Computed values

Task: estimate the r2SCAN result for an O atom (neighbours Ga at 1.86 Å (which has 4 O), Ga at 1.89 Å (4 O), Ga at 2.06 Å (4 O); H at 2.28 Å; 2.28 Å from the defect) at interstitial H (charge -1; as H on metal; nearest metals Ga at 1.7 Å, Ga at 1.8 Å, Ga at 2.6 Å, Zn at 2.7 Å and In at 3.1 Å) in a-InGaZnO (In:Ga:Zn = 1:4:1) (remark: such values missed their lab check; a learned potential made the glass; usually not the lowest form at this charge).
Answer: nuclear quadrupole coupling constant C_Q of ¹⁷O 5.42 MHz and quadrupole asymmetry parameter η 0.33

Q: What does rev-vdW-DF2 give for the band of the antisymmetric C-H stretch of CH3 bonded to Si (6 modes per cell) at the reacting site after the step SiMe3(NMe2) → SiMe3* + NMe2* on bare (110) facet of InAs (simulation cell of 1.6 nm²) (remark: not checked against measurements; the product may have lower forms)?
A: The absolute IR intensity A per cell (E-field perpendicular to the surface) is 13 km/mol.

Q: What does LAK on r²SCAN geometries give for heavily doped InSb (F-43m) with 3.12% substitution of In by Mg ([Mg] = 4.5×10²⁰ cm⁻³) (periodic dopant array, charge state q = 0, cell fixed to the undoped r2SCAN+rVV10 lattice, no SOC) (remark: not checked against measurements)?
A: The E_V − E_F (undoped host with the same number of holes in jellium) is 0.198 eV.

Q: What does r²SCAN+rVV10 give for the band of the antisymmetric Ru-C stretch of CH bonded to two C and Ru (mixed with the skeletal bend at CH bonded to two C and Ru; 2 modes per cell) at the reacting site after the step RuCp2 → Ru(C5H5)* + C5H5* on pristine Rh(111) slab (simulation cell of 1.0 nm²) (remark: such values missed their lab check in r2SCAN+rVV10; the product may have lower forms)?
A: The lowest harmonic normal-mode frequency within the band is 322 cm⁻¹ and the highest harmonic normal-mode frequency within the band is 329 cm⁻¹.

Task: estimate the r²SCAN on HSE06 geometries result for selenium incorporated on the oxygen sublattice in monoclinic ZrO2 (charge +1, spin 1/2, on the O site with 3 Zr at a mean 2.09 Å, about C1 symmetry, nucleus: O with 3 Zr at 2.09 to 2.20 Å, 2.58 Å from the atom with the most spin) (remark: this charge is never the stable one; in a test radical the isotropic part was over 25% off the all-electron value).
Answer: isotropic hyperfine interaction with the oxygen-17 nucleus -14.1 MHz and anisotropic ¹⁷O hyperfine coupling constant b (A∥ = a + 2b) -8.05 MHz

Task: estimate the r²SCAN+rVV10 result for (CH3)2NH adsorbed on the clean Ni(100) surface (molecularly adsorbed at 1.04 per nm²).
Answer: sum of the net atomic Bader charges over the adsorbate 0.08 e, work function change upon adsorption -1.11 eV and magnitude of the net Hirshfeld spin moment on the adsorbate 0.05 Bohr magnetons

Task: estimate the rev-vdW-DF2 result for AlCl3(ads) on (Al,Ni)-terminated NiAl(110) with CO(ads) already present at 8.5 nm⁻² (A = 0.94 nm²) (remark: this method missed its lab check on clean surfaces).
Answer: chemisorption or physisorption energy (negative if bound) -0.67 eV

Q: What does ωB97M-V/SMD//B3LYP-D4 give for Al–Sb bond cleavage in Al(OH)2(H2O)-SbH2 (a cluster model of AlSb) by H3PO4 in aqueous solution (3 additional explicit waters, etchant concentration 1 mol/L, via initial coordination of the entering group to the metal) (remark: this method missed its lab check; includes the metal's uptake of water; the metal may hold too few waters)?
A: The Gibbs energy at 25 °C of the second transition state, where the aluminum–antimony bond breaks, referenced to infinitely separated reactants is -17.9 kJ/mol, the Gibbs energy of the second intermediate relative to the separated reactants (with the bond broken and a new group other than water on the metal, 25 °C) is -51.8 kJ/mol and the ΔG‡ for H transfer via TS3 measured from the separated reactants at 25 °C is -46.3 kJ/mol.

Q: What does HSE06 give for nickel incorporated on the silicon sublattice in 3C-SiC (3C polytype, charge -1, spin 3/2, about Td symmetry, nucleus: Si with 4 C at 1.85 to 1.90 Å, 3.07 Å from the atom with the most spin, mean of 12 alike) (remark: the isotropic part lacks core polarization)?
A: The smallest-magnitude principal value of the ²⁹Si hyperfine tensor is 0.13 MHz, the ²⁹Si A-tensor principal component of second-largest magnitude is 0.39 MHz and the ²⁹Si principal hyperfine coupling constant of largest magnitude is -0.94 MHz.

Q: What does r²SCAN on HSE06 geometries give for Ni on Al's site in wurtzite AlN (P63mc) (charge -1, spin 1, about Cs symmetry, nucleus: Ni with 4 N at 2.01 to 2.03 Å, part of the defect and with the most spin) (remark: transition-metal guests' couplings missed their lab check; the orbital term is left out, and may be large)?
A: The ⁶¹Ni anisotropic hyperfine interaction constant b (A_∥ = a + 2b) is 10.2 MHz.

Task: estimate the HSE06 result for La_Al near the a-Al2O3/a-InGaZnO4 interface (0.7 Å into the amorphous InGaZnO4 from interface 2, at a site bonded to 4 O, Fermi level at the VBM of amorphous InGaZnO4, against double hcp La and fcc Al) (remark: one site in one model; includes a wider rearrangement of the stack; a hybrid's energy for a metal is a doubtful reference; not checked against measurements).
Answer: defect formation energy in charge state 0 0.34 eV

Task: estimate the harmonic transition-state theory on rev-vdW-DF2 result for TiCl4* dissociation into TiCl3* and Cl* on Al-terminated Al3Ti(110) with 17.1 preadsorbed H atoms per nm² (A = 1.4 nm²) (remark: this method missed its lab check on clean surfaces' barriers; the search may have missed a lower arrangement of the layer; may be too fast, as any rise to the separated fragments isn't counted).
Answer: log10 of the reactive uptake coefficient at 300 °C, excluding site blocking by the layer 0.0

Task: estimate the r²SCAN+rVV10 on rescaled rev-vdW-DF2 geometries result for outward diffusion of O at the N-terminated ε-TaN(10-11) surface (4.8 at./nm² of adsorbed O (4 per simulation cell), weakest-bound atom migrating from the deeper (2.15–4.3 Å) to the shallower (≤ 2.15 Å) subsurface region, most stable site in each, others as surface spectators) (remark: not checked against measurements; the saddle leads to a state with a displaced host atom).
Answer: ZPE-uncorrected overall barrier 3.26 eV

Task: estimate the RPBE result for fcc Cu Σ7 (321)[-111] symmetrical tilt boundary containing P (solute coverage of one atom per 0.96 nm²) (remark: only its sign in r2SCAN was checked against measurements).
Answer: change in ideal work of separation per segregant atom, Rice-Wang thermodynamic model, segregant at its most favourable site on either fracture surface (negative if embrittling) -0.47 eV

Q: What does r²SCAN-D4//ωB97X-D3(BJ) give for an intermediate of the gas-phase ligand exchange ZrF4 + Al(N(CH3)2)3 → Zr(N(CH3)2)F3 + Al(N(CH3)2)2F (singlet, with both the old and the new bonds) (remark: not checked against measurements)?
A: The H_rel (298 K, separated reactants as zero) is -198.4 kJ/mol.

Q: What does CCSD(T)//ωB97X-D3(BJ) give for the gas-phase ion-pair formation e⁻ + ScEt3 → ScEt2⁺ (rearranged) + C2H5⁻ + e⁻ (remark: not checked against measurements)?
A: The thermodynamic threshold energy at 0 K is 8.55 eV.

Task: estimate the PBEsol + Kubo-Greenwood result for Mo36Si54C10 in the amorphous state (melt-quenched, frozen ions) (remark: the same calculation in r2SCAN missed its lab check on glasses; glasses richer in Si come out far too low; some light atoms bonded to each other; a learned potential made the glass).
Answer: residual resistivity ρ_0 278 micro-ohm cm

Task: estimate the TASK on r²SCAN geometries result for InAlP2 (P-4m2) with C on 6.25% of the P sites (1.4×10²¹ cm⁻³) (ordered alloy, periodic array of neutral dopants, at the undoped r2SCAN lattice, no spin-orbit coupling) (remark: not checked against measurements).
Answer: band velocity at the Fermi surface normalized to the undoped band's (corrected for the dopant array's band folding) 0.96, fraction of spectral weight remaining in the unfolded band at the Fermi surface (FS) 98 %, C contribution to the band at the Fermi level 5.0 % and projection of the pristine host band onto the atom the dopant replaces, at the Fermi surface 4.9 %

Q: What does r2SCAN give for an O atom (bonded to 2 In and 2 Zn; to 2 In and 1 Zn without the defect; 3.04 Å from the defect) at two interstitial H from a split H2 (charge 0; as one H on metal and a hydroxyl; the metals nearest to either H are Zn at 1.6 Å, Ga at 2.5 Å, Zn at 2.5 Å, Ga at 3.2 Å and In at 3.7 Å) in reduced-density amorphous InGaZnO4 (ρ = 4.75 g cm⁻³) (remark: such values missed their lab check; a learned potential made the glass; the sign means little, as η is near 1)?
A: The nuclear quadrupole coupling constant C_Q of ¹⁷O is -2.34 MHz and the quadrupole asymmetry parameter η is 0.94.

Q: What does ωB97M-V//ωB97X-D3(BJ) give for the gas-phase reaction WF6 + SiH3OSiOSiH3 → W(SiF(OSiH3)2)F5 (second reactant: a molecular model of a twofold Si, which is a silylene; surface modeled: silica) (remark: not checked against measurements)?
A: The ΔG_r at 1 bar and 400 °C is -21.8 kJ/mol.

Q: What does r²SCAN+rVV10 give for the reaction O-H* + O-TiBr3* → (O)2TiBr2* + HBr (later ligand exchange; following O-H* + TiBr4 → O-TiBr3* + HBr; the grafted Ti is bonded to one O and one OH of the surface) on hydroxylated anatase TiO2(001) with 4.7 terminal OH/nm² (surface supercell of 1.28 nm²)?
A: The Bader charge on the reacting O atom in the transition state is -1.20 e, the Bader charge on the reacting H atom in the transition state is 0.53 e, the Bader charge on the reacting Ti atom in the transition state is 2.10 e and the Bader charge on the reacting Br atom in the transition state is -0.60 e.

Task: estimate the r²SCAN molecular dynamics result for the recoil ejection of F from the surface of initially bare Al(111), then modified (added F: 4.8 per nm²) (kick along the outward normal to the F atom, which has 1 F-Al bond to the surface and is outermost, 0.83 nm² cell at 0 K) (remark: this method missed its lab check on differences between elements' cohesive energies).
Answer: threshold recoil energy E_th 7.98 eV and threshold recoil energy normalized to the frozen-atom removal energy 1.13

Task: estimate the RPBE//rev-vdW-DF2 result for MoF6* → MoF5* + F* on Mo(110) precovered with 10.7 O/nm² (A = 1.12 nm²) (remark: the layer rearranges into a higher form than its reference, and a lower one may exist; an adsorbed state may be short-lived; the layer has a lower arrangement that the search missed).
Answer: activation energy from the adsorbed reactant 0.38 eV

Q: What does r²SCAN on PBEsol geometries give for a random distribution of aluminum vacancies in PtAl2 (Fm-3m, #225) (Al-site fraction 9%, overall site fraction 5.8/100) (remark: the lattice partly rebuilt itself on relaxing; a cell changed shape, which a film might not allow)?
A: The approximate Al share of the projected DOS at the Fermi level is 27 % and the approximate Pt share of the projected DOS at the Fermi level is 73 %.